[PET-OMat-S (machine-learned potential)] hexagonal YAgAl [No. 187]: enthalpy of formation = -0.44 eV per atom
[HSE06] rhombohedral CaAl2ZrO6 [No. 146]: theoretical smallest direct gap = 6.257 eV
[PBEsol] cubic CdAg3 [No. 221]: ρ = 10.43 g cm⁻³, average distance from each atom to its closest neighbor = 2.906 Å, length of lattice vector a = 4.110 Å, ⟨dNN⟩ (Cd site, 12-fold coordination) = 2.906 Å
[GLLB-SC] trigonal GeSi5 [No. 164], -1% uniaxial strain parallel to [0001]: hole effective mass (harmonic mean over directions) = 0.208 m0